DFT results

crystal	symmetry	theory	result	measured
cobalt aluminum silicide Co2AlSi2	P-3m1, no. 164	LDA	density 5.69 g/cm³; energy above competing phases 30 meV/atom; states at Fermi level 0.28 per eV per atom	-
scandium tin telluride Sc2SnTe4	C2/m, no. 12	r²SCAN	density 5.26 g/cm³; energy above competing phases 35 meV/atom; cohesive energy 3.98 eV/atom	-
La-Ni-Bi compound La2Ni2Bi	Cmmm, no. 65	r²SCAN	density 8.38 g/cm³; energy above competing phases 121 meV/atom; cohesive energy 4.45 eV/atom; states at Fermi level 0.70 per eV per atom	-
yttrium zirconium nitride YZr4N5	C2/m, no. 12	r²SCAN	density 6.97 g/cm³; energy above competing phases 21 meV/atom; cohesive energy 7.02 eV/atom; states at Fermi level 0.30 per eV per atom	-
CaTi2N3	P-3m1	revTPSS	density 4.57 g/cm³; states at Fermi level 0.28 per eV per atom	-
Mo-Al compound Mo4Al	I4/m, no. 87	r²SCAN	density 8.85 g/cm³; energy above competing phases 83 meV/atom; cohesive energy 5.34 eV/atom; states at Fermi level 0.54 per eV per atom	-
Cu16Mg8Sn7RuTe32	I-42m, no. 121	r2SCAN+rVV10	density 5.54 g/cm³; energy above competing phases 62 meV/atom; cohesive energy 3.32 eV/atom	-
Y6C2N	C2/m, no. 12	r2SCAN+rVV10	density 4.76 g/cm³; energy above competing phases 21 meV/atom; cohesive energy 5.86 eV/atom; states at Fermi level 0.54 per eV per atom	-
Pb2GeTe2Se2	P2_1/m, no. 11	r2SCAN+rVV10	density 7.17 g/cm³; energy above competing phases 35 meV/atom; cohesive energy 3.33 eV/atom	-
Ca-Ag-Ga compound CaAg3Ga2	Cmmm, no. 65	r²SCAN	density 7.15 g/cm³; energy above competing phases 49 meV/atom; cohesive energy 2.98 eV/atom; states at Fermi level 0.33 per eV per atom	-
strontium cobalt germanide SrCoGe3	I4mm, no. 107	r2SCAN+rVV10	density 6.53 g/cm³; energy above competing phases 30 meV/atom; cohesive energy 4.20 eV/atom; states at Fermi level 0.38 per eV per atom	-
barium calcium zirconium oxide Ba3CaZr4O12	I4mm, no. 107	r2SCAN+rVV10	density 5.83 g/cm³; energy above competing phases 36 meV/atom; cohesive energy 6.98 eV/atom	-
barium tantalum selenide BaTaSe3	P6_3/mmc, no. 194	r2SCAN+rVV10	density 7.06 g/cm³; energy above competing phases -8 meV/atom; cohesive energy 5.27 eV/atom; states at Fermi level 0.25 per eV per atom	-
delta-SrSiO3	-	r2SCAN+rVV10	density 3.89 g/cm³; energy above competing phases 10 meV/atom; cohesive energy 6.34 eV/atom	SrSiO3 (hexagonal SrSiO3): density 3.65 g/cm³ (single crystal)
barium magnesium oxide Ba2MgO3	Immm, no. 71	r²SCAN	density 5.44 g/cm³; energy above competing phases 189 meV/atom; cohesive energy 5.02 eV/atom	-
lanthanum aluminum nitride La9Al3N2	P4/mmm, no. 123	r²SCAN	density 5.78 g/cm³; energy above competing phases 22 meV/atom; cohesive energy 4.66 eV/atom; states at Fermi level 0.70 per eV per atom	-